Calculated properties

TASK run on NbLaSe₄ [P2/c] finished: electron effective mass = 1.10 m_0
LDA run on AuSrBaAs [F4̄3m] finished: electron effective mass = 0.10 m_0
GGA-PBEsol run on Au₄Mg₂Se₃S₅ [P1] finished: electron effective mass = 0.77 m_0
r²SCAN run on Sn₂LiNaCl₆ [R3] finished: electron effective mass = 1.10 m_0
HISS run on Ag₃PS₂Te₂ [C2] finished: electron effective mass = 0.21 m_0
mBJ run on SrB₂Se₄ [Cccm] finished: electron effective mass = 0.56 m_0
HSE12s run on GaCuTeS [Cc] finished: electron effective mass = 0.16 m_0
r²SCAN run on AgBa₂LiP₂ [P6̄m2] finished: electron effective mass = 0.48 m_0
AM05 run on Zn₄MgSeTe₄ [R3m] finished: electron effective mass = 0.11 m_0
MVS run on InScN₂ [R3̄m] finished: electron effective mass = 0.69 m_0
HSE06 run on PbCaSe₂ [R3̄m] finished: electron effective mass = 0.22 m_0
TASK run on NaCdIrH6 [F-43m] finished: electron effective mass = 0.59 m_0
GGA-PBEsol run on CaSrI₂Br₂ [P1̄] finished: electron effective mass = 0.43 m_0
GGA-PBEsol run on BaSr4N2Se2 [C2/m] finished: electron effective mass = 0.25 m_0
r²SCAN run on ZnCd₃SeTe₃ [R3m] finished: electron effective mass = 0.10 m_0
WC run on silver aluminium telluride [R3̄m] (remark: doubtful: the gap is so narrow that the bands may be inverted) finished: electron effective mass = 0.29 m_0
r²SCAN run on MgTl₂GeS₄ [I4̄2m] finished: electron effective mass = 0.34 m_0
GGA-PBEsol run on ZnBiO2I [I4mm] finished: electron effective mass = 0.24 m_0
LDA run on SiGe3Cl8 [Pm] finished: electron effective mass = 0.30 m_0
GGA-PBEsol run on Zn₂Hg₂MgSe₅ [Imm2] (remark: doubtful: the gap is so narrow that the bands may be inverted) finished: electron effective mass = 0.04 m_0
HISS run on BaCaO2 [P63/mmc] finished: electron effective mass = 0.67 m_0
GGA-PBEsol run on HgLi₄N₂ [R3̄m] finished: electron effective mass = 0.48 m_0
mBJ run on NbCu₃Se₃Te [R3m] finished: electron effective mass = 1.13 m_0
GGA-PBEsol run on ZnBeS₂ [P4̄m2] finished: electron effective mass = 0.41 m_0